crystal; space group; system; theory; remark; result
V_O + N near the interface of a-HfO2 on a-InGaZn4O7; -; 2.7 Å into the a-InGaZn4O7 from interface 1; HISS; "one site in one model; includes a wider rearrangement of the stack; the same calculation in HSE06 missed its lab check"; "(+3/+2) charge transition level above the VBM of amorphous InGaZn4O7 1.95 eV; (+2/0) charge transition level above the VBM of amorphous InGaZn4O7 2.32 eV"
perovskite SrTiO3 with 1 Ga substituting for Ti and 1 H interstitial per 8 formula units; -; lowest-energy configuration found, zero stress, space group Pm, pseudocubic axes with a ≤ b ≤ c; DFT (LDA); "not checked against measurements; functionals disagree on whether it's polar; omits the quantum motion that keeps real SrTiO3 non-polar; includes local shifts around the defects"; "average polar displacement of Ti along a 0.015 Å; mean Ti polar displacement along the b axis 0.058 Å; mean polar off-centring of titanium along the c axis 0.000 Å"
H_i defect in amorphous In-Ga-Zn oxide, cation ratio In:Ga:Zn = 1:4:1; -; -; HISS; "a learned potential made the glass; not checked against measurements; some of its traps are shallow in r2SCAN, and may ionise in a larger cell"; "SD of the (+1/-1) CTL over sites 0.20 eV; σ of ε(+1/-1) over sites, after any downhill hop at each charge 0.19 eV"
homogeneous gas-phase silylation step YCl3 + Si2H6 → Y(SiH3)Cl2 + SiH3Cl; -; -; transition-state theory with Eckart tunneling on r²SCAN-D4//ωB97X-D3(BJ); not checked against measurements; "log10 of the high-pressure-limit rate constant (cm³ molecule⁻¹ s⁻¹) at 100 °C -28.7; log10 of the high-pressure-limit rate constant (cm³ molecule⁻¹ s⁻¹) at 200 °C -24.9; log10 of the high-pressure-limit rate constant (cm³ molecule⁻¹ s⁻¹) at 300 °C -22.9; log10 of the high-pressure-limit rate constant (cm³ molecule⁻¹ s⁻¹) at 400 °C -21.5"
germanium; -; V_Ge defect, at the measured lattice, charge -3, spin 1/2, about C1 symmetry, nucleus: Ge with 3 Ge at 2.49 to 2.53 Å, with the most spin; DFT-HSE06; "probably depends on the cell's size; sensitive to the k-mesh; the isotropic part lacks core polarization"; "smallest-magnitude principal value of the ⁷³Ge hyperfine tensor -174 MHz; principal HFCC A(⁷³Ge), intermediate in magnitude -176 MHz; ⁷³Ge principal hyperfine coupling constant (largest in magnitude) -198 MHz"
amorphous SiO2 with 4.1 OH per 100 Å² of surface; -; "reaction O-H* + MoCl5 → O-MoCl4* + HCl at a full inhibitor layer of ethanol (bound by EtOH + OH* → C2H5O* + H2O; 3.4 per nm²), less one molecule per cell,, 1.45 nm² supercell"; HSE06-D3(BJ)//r²SCAN+rVV10; "not checked against measurements; one patch of a glass that a learned potential made; the slab has a lower form"; ΔEr for non-interacting reactants going to non-interacting products -0.61 eV
InP; F-43m; intrinsic stacking fault on (111), under 3% compressive strain along the plane's normal, counting the work against that constant stress; HSE06 on r²SCAN geometries; not checked against measurements; planar fault energy 23.9 mJ/m²
amorphous In-Zn-O with In:Zn = 5:1; -; O atom (bonded to 4 In at 2.09 to 2.39 Å), quenched structure 2, no defects; LAK on r²SCAN geometries; "such values missed their lab check; a learned potential made the glass"; ¹⁷O QCC (C_Q) -0.89 MHz